DFT results

Crystal	Symmetry	Case	Functional	Remark	Result
Rb3K2Fe2F9	C2/c	-	r²SCAN+U	-	theoretical min. direct gap 3.01 eV
Cu₃La₃Sb₄	I-43d, no. 220	-	G0W0 with the Wannier-Mott model (from r²SCAN)	with the Wannier-Mott model standing in for that equation	theoretical G0W0+BSE optical gap 0.60 eV
HoAu	Cmcm	-	PBE	-	crystallographic density Dx 12.68 g/cm3; E_hull (compound itself excluded from the hull) -86 meV atom⁻¹; total density of states (TDOS) at EF 0.69 per eV per atom
Mg₂BN₂Br	C2/c, no. 15	-	r2SCAN	-	mean atomic volume 15.4 Å³/atom
PbTl₂OF₂	P4/nmm, no. 129	-	r²SCAN+rVV10	-	mean atomic volume 21.0 Å³/atom
Ho5In3	C2/m	-	r2SCAN	-	mean atomic volume 28.4 Å³/atom
V₃BrCl₅	Cm, no. 8	-	r2SCAN	-	crystallographic density Dx 3.47 g/cm3; E_hull (compound itself excluded from the hull) 34 meV atom⁻¹; cohesive energy per atom 4.04 eV/atom
Sr₂NI	R-3m, no. 166	-	HSE06 under pressure (with r²SCAN's cells and pressures)	-	HSE06 hydrostatic gap deformation potential ∂Eg/∂ln V -4.23 eV
defect chalcopyrite Al₂HgTe₄	-	-	rev-vdW-DF2	-	mean atomic volume 32.5 Å³/atom
cubic perovskite MoNaO₃	-	-	r2SCAN	-	mean atomic volume 11.6 Å³/atom
BiSrNaF₆	P3, no. 143	-	HSE06	-	total magnetic moment per atom 0.00 μB/atom
V₂NiO₆	P-3, no. 147	-	r2SCAN	-	E_f -2.21 eV/atom
K₃Ca₂Cm₃S₈	R-3m, no. 166	-	r2SCAN	-	mean atomic volume 25.9 Å³/atom
Sc₂KPS₂	R-3m, no. 166	-	r²SCAN+rVV10	-	mean atomic volume 21.5 Å³/atom
Mn₂BeCs₂Te₄	Ibam, no. 72	-	r²SCAN+rVV10	-	total magnetic moment per atom 0.00 μB/atom
NiFeO₅P	C2/c, no. 15	-	r²SCAN+U	-	crystallographic density Dx 4.29 g/cm3; E_hull (compound itself excluded from the hull) 12 meV atom⁻¹
PtSnS	R3	-	r²SCAN+rVV10	-	E_f -0.68 eV/atom
Co₃Cr₃SiAs₂	P-62m, no. 189	-	PBE	-	mean atomic volume 12.6 Å³/atom
ThMgI₅Br	P1, no. 1	-	r²SCAN+U+rVV10	-	mean atomic volume 43.5 Å³/atom
ZrLi₂N₂	P-3m1, no. 164	start: r²SCAN	G₀W₀@r²SCAN	-	smallest vertical quasi-particle gap at the G₀W₀ level with an r²SCAN reference 3.60 eV; direct QP gap minus fundamental QP gap (G_0W_0 from r2SCAN) 0.68 eV
1T-CrTe2	P-3m1	-	r2SCAN	-	E_f -0.36 eV/atom
Zn₄RbP₃	P4/mmm, no. 123	-	r²SCANh	-	theoretical band gap 1.00 eV
Na3MnO4	Pmn21	-	r²SCAN+U	the crystal is unstable	O₂ release energy 1.69 eV per molecule
ferruccite (NaBF₄)	-	-	r2SCAN	-	modulus of elasticity in shear 14 GPa